rVV10 run on PtSn₂Se₆ (space group R3̄, no. 148) (remark: without LO-TO splitting) finished: top zone-centre optical mode = 213 1/cm
PET-OMAD-S (machine-learned potential) run on ordered ZnS₀.₂₅Se₀.₅Te₀.₂₅ (space group Amm2, no. 38) (remark: without LO-TO splitting) finished: top zone-centre optical mode = 280 1/cm